AlGaAu5 (Imma) by r²SCAN → formation energy -0.15 eV per atom
Ga3AgPt4La2 (P-4m2) by r²SCAN → formation energy -0.95 eV per atom
CaYPd2 (P4/mmm) by r²SCAN → formation energy -0.81 eV per atom
UK2RbBr6 (R3) by r2SCAN+U → formation energy -1.92 eV per atom
In9Ba5 (Cmcm) by r²SCAN → formation energy -0.65 eV per atom
VCaSi2O7 (C2) by r2SCAN+U → formation energy -3.02 eV per atom
NiCr5V6 (Immm) by r²SCAN → formation energy -0.02 eV per atom
2H-CrS2 (P6_3/mmc) by r2SCAN+rVV10 → formation energy -0.71 eV per atom